DFT results

HSE06 gives the copper-germanium pair (Cu(i)–Ge(Si)) in alpha-quartz SiO2 (in its lowest form at each charge) (remark: not checked against measurements) a transition level above valence band (+2/+1) of 1.50 eV.
HSE06 gives potassium incorporated on the gallium sublattice (K(Ga)) in monoclinic Ga2O3 (on the Ga site with 6 O neighbours at a mean 2.00 Å, net spin 1 μB at charge +1 and 0 μB at charge 0) (remark: the same atoms are lower as another defect) a transition level above valence band (+1/0) of 1.08 eV and a transition level below conduction band (+1/0) of 3.13 eV.
HSE06 gives Hf on Al's site next to Zr on Al's site in alpha-Al2O3 (R-3c) (in its lowest form at each charge) (remark: its two charges lie on unlike sites or axes; not checked against measurements) a transition level above valence band (0/-1) of 6.79 eV, a pressure coefficient of the transition level's height above the valence band (0/-1) of 21 meV/GPa and a pressure coefficient of the transition level's depth below the conduction band (0/-1) of 30 meV/GPa.
HSE06 gives Na on Al's site in InAlP2 (P-4m2) (remark: a charge may not be stable) a transition level above valence band (+4/+2) of 0.04 eV, a transition level below conduction band (+4/+2) of 2.23 eV, a transition level above valence band (+2/0) of 0.16 eV and a transition level below conduction band (+2/0) of 2.10 eV.
DD-r2SCAN gives Mn on Ga's site next to a vacancy of N in wurtzite GaN (P63mc) (net spin 5 μB at charge 0 and 4 μB at charge -1) a transition level above valence band (0/-1) of 3.30 eV and a transition level below conduction band (0/-1) of 0.39 eV.
r2SCAN predicts that the vacancy-sulfur pair (Va(Si)–S(Si)) in diamond cubic Si (in its lowest form at each charge) (remark: the spin is unsure; one charge would lose its carrier to a band) has a transition level above valence band (0/-1) of 0.80 eV, a pressure coefficient of the transition level's height above the valence band (0/-1) of 22 meV/GPa and a pressure coefficient of the transition level's depth below the conduction band (0/-1) of -40 meV/GPa.
r2SCAN gives cobalt incorporated on the silicon sublattice (Co(Si)) in 3C-SiC (net spin 1 μB at charge 0 and 2 μB at charge -1, in a metastable form at charge -1) (remark: this method missed its lab check) a transition level above valence band (0/-1) of 1.34 eV and a transition level below conduction band (0/-1) of 0.38 eV.
DD-RSH-CAM predicts that cobalt incorporated on the aluminum sublattice (Co(Al)) in Al4Sb3As (P-43m, No. 215) (an ordered alloy) (remark: not converged with the cell's size; spin-orbit coupling matters here, and is left out; less sure for a partly filled d or f shell; this method missed its lab check) has a transition level above valence band (0/-1) of 0.07 eV and a transition level below conduction band (0/-1) of 1.40 eV.
r2SCAN predicts that the silicon-boron pair (Si(N)–B(Si)) in β-Si3N4 (on the N site with 3 Si neighbours at a mean 1.73 Å, net spin 0 μB at charge 0 and 1 μB at charge -1) (remark: the same atoms are lower as another defect; one charge is never the lowest (negative U); this method missed its lab check) has a transition level above valence band (0/-1) of 3.54 eV and a transition level below conduction band (0/-1) of 1.45 eV.
DD-r2SCAN predicts that the vacancy-strontium pair (Va(O)–Sr(Hf)) in o-HfO2 (Pca21, No. 29) (in its lowest form at each charge) (remark: not checked against measurements) has a transition level above valence band (-1/-2) of 5.42 eV, a pressure coefficient of the transition level's height above the valence band (-1/-2) of 11 meV/GPa and a pressure coefficient of the transition level's depth below the conduction band (-1/-2) of 1 meV/GPa.
r2SCAN+rVV10+SOC gives Nb on W's site beside F on Se's site in free-standing monolayer 2H-WSe2 (remark: such values missed their lab check) a transition level above valence band (0/-1) of 1.44 eV, a transition level below conduction band (0/-1) of -0.03 eV and a transition level relative to the vacuum level (0/-1) of -3.65 eV.
r2SCAN predicts that Al on Si's site next to interstitial H in ZrSiO4 (I41/amd) (in its lowest form at each charge) (remark: the pair may not be bound; not checked against measurements) has a transition level above valence band (0/-2) of 4.32 eV, a pressure coefficient of the transition level's height above the valence band (0/-2) of 10 meV/GPa and a pressure coefficient of the transition level's depth below the conduction band (0/-2) of 17 meV/GPa.
r2SCAN+rVV10 predicts that Si_Ge in free-standing puckered monolayer GeS (remark: one charge is never the lowest in HSE06 (negative U); such values missed their lab check) has a transition level above valence band (0/-1) of 2.25 eV, a transition level below conduction band (0/-1) of -0.27 eV and a transition level relative to the vacuum level (0/-1) of -3.08 eV.
r2SCAN predicts that the vacancy-aluminum pair (Va(O)–Al(Y)) in cubic Y2O3 (in its lowest form at each charge) (remark: its two charges lie on unlike sites or axes; not checked against measurements) has a transition level above valence band (+2/+1) of 2.70 eV, a pressure coefficient of the transition level's height above the valence band (+2/+1) of -13 meV/GPa and a pressure coefficient of the transition level's depth below the conduction band (+2/+1) of 41 meV/GPa.
DD-RSH-CAM predicts that hafnium incorporated on the aluminum sublattice (Hf(Al)) in Ga3AlP4 (P-43m, No. 215) (an ordered alloy) (remark: spin-orbit coupling matters here, and is left out; less sure for a partly filled d or f shell; this method missed its lab check) has a transition level above valence band (+1/0) of 1.77 eV and a transition level below conduction band (+1/0) of 0.61 eV.
DD-RSH-CAM predicts that niobium incorporated on the magnesium sublattice (Nb(Mg)) in normal spinel MgAl2O4 (remark: less sure for a partly filled d or f shell; the host's gap may be too wide) has a transition level above valence band (+3/+2) of 4.20 eV, a transition level below conduction band (+3/+2) of 5.04 eV, a transition level above valence band (+2/+1) of 4.97 eV, a transition level below conduction band (+2/+1) of 4.26 eV, a transition level above valence band (+1/0) of 7.52 eV and a transition level below conduction band (+1/0) of 1.71 eV.